{"compound": "V3MoS6", "space_group": "P6_322, No. 182", "method": "r2SCAN", "magnitude of the S quadrupole coupling constant [MHz]": 3.18, "highest S NQR frequency [MHz]": 1.62}